Calculated properties

Formula & Symmetry & Theory & Result \\
\hline
In$_{5}$GaAsSb$_{5}$ & #8 & r²SCAN & ρ 5.564 g/cc; average nearest-neighbor distance 2.734 Å; cell parameter a 19.71 Å; b lattice parameter 4.539 Å; lattice constant c 9.106 Å; angle between the a and c axes of the conventional cell 103.4 degrees \\
ordered Sn$_{0.125}$Ge$_{0.125}$Si$_{0.75}$ & #8 & PBEsol & volume 21.8 Å^3/atom \\